Simulation summary

## AlSiSe3 (P-31m, No. 162), neutral vacancy on the Se sublattice (VSe), Se-rich
r2SCAN+rVV10 results
formation energy E_f: 2.42 eV

## NaPd3Sn2 (P6mm), neutral Pd vacancy, Pd-rich
DFT (r2SCAN) results
formation energy E_f: 1.07 eV

## ordered Mg0.5Zn0.5Se (Pmn21, No. 31), neutral vacancy on the Zn sublattice (VZn), Zn-rich
r2SCAN+rVV10 results
formation energy E_f: 4.19 eV

## CuScSe2 (P3m1, No. 156), neutral vacancy on the Se sublattice (VSe), Se-rich
DFT (r2SCAN) results
formation energy E_f: 2.81 eV

## LaCuS3 (P21, No. 4), neutral vacancy on the Cu sublattice (VCu), Cu-rich
DFT (r2SCAN) results
formation energy E_f: 0.93 eV

## beta-Nb2N (P-31m), neutral N vacancy, N-rich
DFT (r2SCAN) results
formation energy E_f: 3.67 eV

## Cd5TeSe4 (I-4), neutral Cd vacancy, Cd-rich
r2SCAN+rVV10 results
formation energy E_f: 3.26 eV

## YCu2ScTe4 (P2/m, No. 10), neutral vacancy on the Cu sublattice (VCu), Cu-rich
r2SCAN+rVV10 results
formation energy E_f: -0.25 eV

## ThHf2N4 (Pnma, No. 62), neutral vacancy on the N sublattice (VN), N-rich
DFT (r2SCAN) results
formation energy E_f: 2.46 eV

## CaTi(BO3)2 (R-3, No. 148), neutral vacancy on the Ti sublattice (VTi), Ti-rich
DFT (r2SCAN) results
formation energy E_f: 15.84 eV

## orthorhombic CZGS, neutral vacancy on the S sublattice (VS), S-rich
hybrid DFT (HSE06) results
formation energy E_f: 2.17 eV

## NiGaO3 (P-1, No. 2), neutral vacancy on the O sublattice (VO), O-rich
DFT (r2SCAN) results
formation energy E_f: 2.26 eV

## ZnCoSi2O6 (C2/c), neutral O vacancy, O-rich
r2SCAN+U results
formation energy E_f: 5.47 eV

## Ca2Al2Te2S3 (P-3m1, No. 164), neutral vacancy on the S sublattice (VS), S-rich
DFT (r2SCAN) results
formation energy E_f: 3.37 eV

## chalcopyrite TlCuS2, neutral vacancy on the S sublattice (VS), S-rich
DFT (r2SCAN) results
formation energy E_f: 0.94 eV

## TaMnIr2 (I4/mmm), neutral Ir vacancy, Ir-rich
DFT (r2SCAN) results
formation energy E_f: 2.88 eV

## La2Ag5Al5 (Pmmm, No. 47), neutral vacancy on the Al sublattice (VAl), Al-rich
DFT (PBEsol) results
formation energy E_f: 1.67 eV

## monoclinic silver(I,III) oxide, neutral vacancy on the O sublattice (VO), O-rich
DFT (r2SCAN) results
formation energy E_f: 1.19 eV

## TiNbSbO6 (P-1), neutral O vacancy, O-rich
DFT (r2SCAN) results
formation energy E_f: 4.38 eV

## Ga4SnSb2Te (I-42m), neutral Te vacancy, Te-rich
r2SCAN+rVV10 results
formation energy E_f: 3.47 eV

## K2AuBi (Cmcm), neutral Bi vacancy, Bi-rich
DFT (r2SCAN) results
formation energy E_f: 2.56 eV

## Ba3CaIr2O9 (P-3m1, No. 164), neutral vacancy on the O sublattice (VO), O-rich
DFT (r2SCAN) results
formation energy E_f: 2.87 eV

## Ag2MgGeS4 (Pc, No. 7), neutral vacancy on the S sublattice (VS), S-rich
DFT (r2SCAN) results
formation energy E_f: 2.23 eV

## Sr3FeN3 (P63/m, No. 176), neutral vacancy on the N sublattice (VN), N-rich
DFT (r2SCAN) results
formation energy E_f: 2.40 eV

## LaPd2Cu (I4/mmm, No. 139), neutral vacancy on the Cu sublattice (VCu), Cu-rich
DFT (r2SCAN) results
formation energy E_f: 0.09 eV

## BiZrO4 (P-1, No. 2), neutral vacancy on the O sublattice (VO), O-rich
DFT (r2SCAN) results
formation energy E_f: 1.13 eV

## Cu2HfGa (P63/mmc, No. 194), neutral vacancy on the Ga sublattice (VGa), Ga-rich
r2SCAN+rVV10 results
formation energy E_f: 2.71 eV

## PtGeS (Pca21, No. 29), neutral vacancy on the Pt sublattice (VPt), Pt-rich
DFT (r2SCAN) results
formation energy E_f: 4.09 eV

## Te3SeO8 (P-1, No. 2), neutral vacancy on the O sublattice (VO), O-rich
r2SCAN+rVV10 results
formation energy E_f: 2.31 eV

## MgNbPt2 (P4/mmm), neutral Nb vacancy, Nb-rich
DFT (r2SCAN) results
formation energy E_f: 2.55 eV

## Mo3N2 (C2/m, No. 12), neutral vacancy on the N sublattice (VN), N-rich
DFT (r2SCAN) results
formation energy E_f: 1.11 eV

## O'3-NaNiO2 (C2/m), neutral O vacancy, O-rich
r2SCAN+U results
formation energy E_f: 2.65 eV